Computed values

DFT-r2SCAN predicts that rhombohedral SrLaPSe (R3m) (+1.6% biaxial strain in the (0001) plane, other dimensions held) has a mean distance to the nearest neighbour of 3.070 Å, a shortest distance from Se to its first shell of neighbours of 3.177 Å and a longest distance from Se to its first shell of neighbours of 3.206 Å. DFT-r2SCAN gives tetragonal Co8Al3C (cobalt aluminum carbide) (P422) (on the lattice of W8Al3C) a mean distance to the nearest neighbour of 2.354 Å and a mean distance from the Co site to its 12 nearest neighbours of 2.790 Å. DFT-r2SCAN predicts that B2 CoGa (+6.75% shear strain between [001] and [110]) has a mean distance to the nearest neighbour of 2.385 Å, a shortest distance from Co to its first shell of neighbours of 2.385 Å and a longest distance from Co to its first shell of neighbours of 2.542 Å. DFT-r2SCAN predicts that rhombohedral intermetallic Pt5Ag3 (R-3m) (on the lattice of Pt5Pd3) has a mean distance to the nearest neighbour of 2.770 Å and a mean distance from the Ag site to its 12 nearest neighbours of 2.775 Å. DFT-r2SCAN predicts that trigonal CsGeSbBr6 (P312) (on the lattice of CsSnSbBr6) has a mean distance to the nearest neighbour of 2.945 Å and a mean distance from the Ge site to its 6 nearest neighbours of 2.857 Å. DFT-r2SCAN predicts that wurtzite SiC (+1.5% shear strain between [1-100] and [11-20]) has a mean distance to the nearest neighbour of 1.878 Å, a shortest distance from Si to its first shell of neighbours of 1.878 Å and a longest distance from Si to its first shell of neighbours of 1.897 Å. DFT-HSE06 gives ZrV2O4 (Imma) (on the lattice of TiV2O4) a mean distance to the nearest neighbour of 1.971 Å and a mean distance from the Zr site to its 4 nearest neighbours of 1.933 Å. DFT-r2SCAN predicts that Hf2N (I41/amd) (on the lattice of Ti2N) has a mean distance to the nearest neighbour of 2.066 Å and a mean distance from the Hf site to its 3 nearest neighbours of 2.089 Å. DFT-r2SCAN predicts that rhombohedral Ba4N2FI (R-3m) (on the lattice of Ba4N2FBr) has a mean distance to the nearest neighbour of 2.877 Å and a mean distance from the I site to its 6 nearest neighbours of 3.568 Å. DFT-PBEsol predicts that monoclinic CuHg2InS4 (copper mercury indium sulfide) (Cm) (on the lattice of CuHg2InSe4) has a mean distance to the nearest neighbour of 2.491 Å and a mean distance from the S site to its 4 nearest neighbours of 2.582 Å. DFT-r2SCAN predicts that La2ScSnN (P4/mmm) (on the lattice of La2YSnN) has a mean distance to the nearest neighbour of 2.693 Å and a mean distance from the Sc site to its 2 nearest neighbours of 2.416 Å. DFT-PBEsol gives orthorhombic intermetallic Cu5Al3 (Cmmm) (on the lattice of Ag5Al3) a mean distance to the nearest neighbour of 2.708 Å and a mean distance from the Cu site to its first shell of neighbours of 2.907 Å. r²SCAN+D3(BJ) predicts that InSb3SeTe5 (R3m) (on the lattice of BiSb3SeTe5) has a mean distance to the nearest neighbour of 2.986 Å and a mean distance from the In site to its 6 nearest neighbours of 2.940 Å. DFT-HSE06 gives rhombohedral Al4PAsSb2 (R3m) (+1.2% shear strain between [1-100] and [11-20]) a mean distance to the nearest neighbour of 2.493 Å, a shortest distance from Sb to its first shell of neighbours of 2.594 Å and a longest distance from Sb to its first shell of neighbours of 2.659 Å. DFT-r2SCAN predicts that C15 ZrCo2 (+1.6% uniaxial strain along [001], other dimensions held) has a mean distance to the nearest neighbour of 2.559 Å, a shortest distance from Co to its first shell of neighbours of 2.418 Å and a longest distance from Co to its first shell of neighbours of 2.438 Å. DFT-r2SCAN gives rhombohedral TaWMoAs3 (tantalum tungsten molybdenum arsenide) (R3) (on the lattice of TaWMoP3) a mean distance to the nearest neighbour of 2.474 Å and a mean distance from the As site to its 6 nearest neighbours of 2.480 Å. DFT-r2SCAN predicts that trigonal YHfNbO6 (yttrium hafnium niobium oxide) (P-31c) (on the lattice of LaHfNbO6) has a mean distance to the nearest neighbour of 2.070 Å and a mean distance from the Y site to its 6 nearest neighbours of 2.406 Å. DFT-r2SCAN gives orthorhombic Cu2SiS3 (Cmc21) (+2% uniaxial strain along [100], other dimensions held) a mean distance to the nearest neighbour of 2.182 Å, a shortest distance from Si to its first shell of neighbours of 2.107 Å and a longest distance from Si to its first shell of neighbours of 2.256 Å. DFT-r2SCAN gives orthorhombic Zn3MoN4 (zinc molybdenum nitride) (Pmn21) (-3% biaxial strain in the (001) plane, other dimensions held) a mean distance to the nearest neighbour of 1.894 Å, a shortest distance from Mo to its first shell of neighbours of 1.842 Å and a longest distance from Mo to its first shell of neighbours of 1.855 Å. DFT-r2SCAN gives rhombohedral MgLu2GeO6 (R3) (on the lattice of MgIn2GeO6) a mean distance to the nearest neighbour of 1.964 Å and a mean distance from the Lu site to its 6 nearest neighbours of 2.238 Å. DFT-PBEsol gives orthorhombic Cu2MnZrSe4 (copper manganese zirconium selenide) (Amm2) (on the lattice of Cu2MnZrS4) a mean distance to the nearest neighbour of 2.299 Å and a mean distance from the Se site to its 4 nearest neighbours of 2.333 Å. DFT-r2SCAN predicts that tetragonal intermetallic TaNbPd2 (P4mm) (on the lattice of TaVPd2) has a mean distance to the nearest neighbour of 2.638 Å and a mean distance from the Nb site to its 14 nearest neighbours of 2.906 Å. DFT-r2SCAN predicts that smithsonite (ZnCO3) (-3% biaxial strain in the (11-20) plane, other dimensions held) has a mean distance to the nearest neighbour of 1.429 Å, a shortest distance from C to its first shell of neighbours of 1.278 Å and a longest distance from C to its first shell of neighbours of 1.278 Å. DFT-PBEsol gives tetragonal intermetallic Au2Ag (I4/mmm) (on the lattice of Au2In) a mean distance to the nearest neighbour of 2.817 Å and a mean distance from the Ag site to its 10 nearest neighbours of 2.917 Å. DFT-r2SCAN gives cubic intermetallic Mo3W (Pm-3n) (on the lattice of Ta3W) a mean distance to the nearest neighbour of 2.686 Å and a mean distance from the Mo site to its 14 nearest neighbours of 3.032 Å. DFT-r2SCAN predicts that MgCd2Sn (P4/mmm) (on the lattice of MgAg2Sn) has a mean distance to the nearest neighbour of 3.007 Å and a mean distance from the Cd site to its 12 nearest neighbours of 3.017 Å. DFT-r2SCAN predicts that BiNbO4 (Cmc21) (+2.25% uniaxial strain along [010], other dimensions held) has a mean distance to the nearest neighbour of 2.019 Å, a shortest distance from Bi to its first shell of neighbours of 2.257 Å and a longest distance from Bi to its first shell of neighbours of 2.847 Å. DFT-r2SCAN predicts that orthorhombic MgGa2SiN4 (Pmm2) (on the lattice of MgGa2GeN4) has a mean distance to the nearest neighbour of 1.845 Å and a mean distance from the Si site to its 4 nearest neighbours of 1.811 Å. DFT-r2SCAN gives tetragonal intermetallic TaNbWMo (I4/mmm) (-1.5% biaxial strain in the (001) plane, other dimensions held) a mean distance to the nearest neighbour of 2.757 Å, a shortest distance from W to its first shell of neighbours of 2.763 Å and a longest distance from W to its first shell of neighbours of 2.772 Å. DFT-r2SCAN gives tetragonal intermetallic ZrNi6Al (P4/mmm) (+3% biaxial strain in the (110) plane, other dimensions held) a mean distance to the nearest neighbour of 2.541 Å, a shortest distance from Ni to its first shell of neighbours of 2.524 Å and a longest distance from Ni to its first shell of neighbours of 2.684 Å. DFT-r2SCAN predicts that orthorhombic Hf2N2S (Immm) (on the lattice of Hf2N2Se) has a mean distance to the nearest neighbour of 2.253 Å and a mean distance from the S site to its 4 nearest neighbours of 2.732 Å. DFT-r2SCAN predicts that tetragonal intermetallic V2ZnCu (P4mm) (on the lattice of V2AuCu) has a mean distance to the nearest neighbour of 2.552 Å and a mean distance from the Zn site to its 14 nearest neighbours of 2.817 Å.